Computed values

[DFT-r2SCAN] SbP₂O₆ in Cmcm, No. 63: Im ε_inter at ħω = 0.5 eV = 0.01, Im ε_inter at ħω = 0.75 eV = 0.01, Im ε_inter at ħω = 1 eV = 0.01, Im ε_inter at ħω = 1.25 eV = 0.01, Im ε_inter at ħω = 1.5 eV = 0.01, Im ε_inter at ħω = 2 eV = 0.01
[DFT-r2SCAN] BaSrAuGe₂Si in Fmmm, No. 69: Im ε_inter at ħω = 3 eV = 11, Im ε_inter at ħω = 5 eV = 6.7
[DFT-r2SCAN] MnRhCu₂ in P4/mmm, No. 123: Im ε_inter at ħω = 0.5 eV = 62, Im ε_inter at ħω = 0.75 eV = 34, Im ε_inter at ħω = 1 eV = 33, Im ε_inter at ħω = 1.25 eV = 26, Im ε_inter at ħω = 1.5 eV = 33, Im ε_inter at ħω = 2 eV = 31
[DFT-r2SCAN] MnRhGa in P6₃/mmc, No. 194: Im ε_inter at ħω = 0.5 eV = 54, Im ε_inter at ħω = 0.75 eV = 47, Im ε_inter at ħω = 1 eV = 33, Im ε_inter at ħω = 1.25 eV = 23, Im ε_inter at ħω = 1.5 eV = 19, Im ε_inter at ħω = 2 eV = 16
[DFT-r2SCAN] Nb₆PtAl in Pm3̄, No. 200: Im ε_inter at ħω = 0.5 eV = 113, Im ε_inter at ħω = 0.75 eV = 49, Im ε_inter at ħω = 1 eV = 68, Im ε_inter at ħω = 1.25 eV = 61, Im ε_inter at ħω = 1.5 eV = 46, Im ε_inter at ħω = 2 eV = 31
[DFT-r2SCAN] Y₄GaTeS₂ in P2/m, No. 10: Im ε_inter at ħω = 3 eV = 6.2, Im ε_inter at ħω = 5 eV = 6.2
[DFT-r2SCAN] Y₃Ag₈ in C2/m, No. 12: Im ε_inter at ħω = 0.5 eV = 75, Im ε_inter at ħω = 0.75 eV = 52, Im ε_inter at ħω = 1 eV = 32, Im ε_inter at ħω = 1.25 eV = 21, Im ε_inter at ħω = 1.5 eV = 16, Im ε_inter at ħω = 2 eV = 13
[r2SCAN+rVV10] Sr₂Pd₄Bi₃Sb in P4̄m2, No. 115: Im ε_inter at ħω = 0.5 eV = 103, Im ε_inter at ħω = 0.75 eV = 48, Im ε_inter at ħω = 1 eV = 29, Im ε_inter at ħω = 1.25 eV = 22, Im ε_inter at ħω = 1.5 eV = 14, Im ε_inter at ħω = 2 eV = 7.4
[DFT-r2SCAN] AgZn₂ in Fd3̄m, No. 227: Im ε_inter at ħω = 3 eV = 13, Im ε_inter at ħω = 5 eV = 3.7
[DFT-r2SCAN] ScHfFeRu in F-43m: Im ε_inter at ħω = 0.5 eV = 28, Im ε_inter at ħω = 0.75 eV = 22, Im ε_inter at ħω = 1 eV = 25, Im ε_inter at ħω = 1.25 eV = 28, Im ε_inter at ħω = 1.5 eV = 27, Im ε_inter at ħω = 2 eV = 21
[DFT-r2SCAN] ScHf₇ in Immm, No. 71: Im ε_inter at ħω = 0.5 eV = 56, Im ε_inter at ħω = 0.75 eV = 49, Im ε_inter at ħω = 1 eV = 49, Im ε_inter at ħω = 1.25 eV = 45, Im ε_inter at ħω = 1.5 eV = 32, Im ε_inter at ħω = 2 eV = 23
[DFT-r2SCAN] MnNi₂Pt in P4/mmm, No. 123: Im ε_inter at ħω = 0.5 eV = 15, Im ε_inter at ħω = 0.75 eV = 33, Im ε_inter at ħω = 1 eV = 32, Im ε_inter at ħω = 1.25 eV = 29, Im ε_inter at ħω = 1.5 eV = 25, Im ε_inter at ħω = 2 eV = 25